Computed values

Crystal  Space group  Theory  Volume per atom [Å³/atom]
CdLuNO  Pmma  SevenNet-l3i5 (machine-learned potential)  15.7